Computed values

Formula	Space group	Case	Theory	Remark	Result	measured
tetragonal Zn2OS	I-42d	-	RS-DDH	-	calculated widest band gap in the vicinity of the Fermi level 2.821 eV; calculated energy of the lowest unoccupied state relative to the highest occupied state 2.821 eV	ZnO0.5S0.5 (alloy): band gap 2.6 eV (films by pulsed laser deposition and ALD)
MgY2Sc	P4mm	(110) surface, 9.9 Å film	r2SCAN	-	vacuum work function 3.14 eV	-
NbW2Mo4	Fmmm	-	PET-OMat-S (machine-learned potential)	-	mean atomic volume 16.2 Å3/atom	-
Fe2Pt2Ni3	C2/m	-	HSE06	doubtful: the run may have ended in a false, metastable or unconverged electronic or spin state	DOS within ~0.4 eV of E_F 0.497 states/eV per atom; spin polarisation near the Fermi level -48.71 %; highest spin magnetic moment among all atomic sites 3.339 μ_B	-
tetragonal AuSn5P4	I4/mmm	(100) surface, film thickness 3.9 Å	HSE06	doubtful	DOS within ~0.2 eV of E_F 0.365 states/eV per atom	-
TaCuGe2	P4/nmm	neutral Ta vacancy, 32-atom cell, from the pure elements	PBEsol	-	defect formation enthalpy ΔH_f 1.65 eV	-
tetragonal ScCo2In	P4/mmm	V_In^{0} defect, 32-atom supercell, referenced to the pure elements	r2SCAN+SOC	-	defect formation enthalpy ΔH_f 3.56 eV	-
monoclinic AuIn	P21/m	V_Au^{0} defect, supercell of 24 atoms	r2SCAN	-	DOS within ~0.4 eV of E_F 0.313 states/eV per atom	-
tetragonal Sr4IrAu	P4/mmm	(101) surface, film thickness 4.2 Å	PET-OMat-S (machine-learned potential)	-	surface energy per unit area 0.33 J/m²	-
orthorhombic Ti5Pd	Cmmm	(100) surface, film thickness 6.6 Å	HSE06	-	calculated band gap 0.00 eV	-
KTlCl2	R3m	Rb substituting for K, 1 in 7	LC-ωPBE	-	calculated widest band gap in the vicinity of the Fermi level 9.571 eV; calculated energy of the lowest unoccupied state relative to the highest occupied state 9.571 eV	-
tetragonal Pd9ZnBi2	P4/mmm	Pd_Bi^{0} defect, supercell of 24 atoms	HSE06	-	DOS within ~0.4 eV of E_F 0.508 states/eV per atom	-
alpha-V2O5	-	Sb_V defect, 1-in-8 replacement	optPBE-vdW	-	substitutional energy 4.90 eV	-
orthorhombic CaCuBi	Pnma	(010) surface, film thickness 9.2 Å	HSE06	-	E_vac − E_CBM 3.25 eV	-
trigonal SrSiV2O8	P-3	-	GAM	-	mean atomic volume 13.8 Å3/atom	-
orthorhombic SnTeS4	Pmn21	Bi_Te defect, 1-in-4 replacement	optB86b-vdW	doubtful	total spin magnetic moment of the cell 0.480 μ_B; highest spin magnetic moment among all atomic sites 0.047 μ_B	-
monoclinic PtV2Te6	C2/m	freestanding sheet, 2-layer slab	r2SCAN+D3(BJ)-ATM	-	DOS within ~0.2 eV of E_F 0.550 states/eV per atom; spin polarisation near the Fermi level 48.98 %; highest spin magnetic moment among all atomic sites 1.847 μ_B	-
NbPt2	Immm	Ga substituting for Pt, 1 in 18	r2SCAN	-	substitutional energy 0.42 eV	-
monoclinic Zr6B2CS3	C2/m	-	PET-OMat-S (machine-learned potential)	-	bulk modulus 144 GPa	-
monoclinic BiVO4	C2	-	HSE06	-	formation enthalpy -1.94 eV atom⁻¹	-
rhombohedral MnFe2Sn	R-3m	V_Sn^{0} defect, supercell of 32 atoms	PBEsol	doubtful	DOS within ~0.4 eV of E_F 1.032 states/eV per atom; spin polarisation near the Fermi level -6.27 %; total spin magnetic moment of the cell 15.08 μ_B; highest spin magnetic moment among all atomic sites 3.148 μ_B	-
monoclinic Cd5Hg7S10Se2	Pm	-	B3LYP	-	calculated band gap 0.96 eV	-
Au2In	Cmc21	-	HISS	-	DOS within ~0.4 eV of E_F 0.227 states/eV per atom	-
tetragonal Ru4Ir4Co	I4/mmm	V_Ir^{0} defect, 27-atom supercell, referenced to the pure elements	PBEsol	-	defect formation enthalpy ΔH_f 2.92 eV	-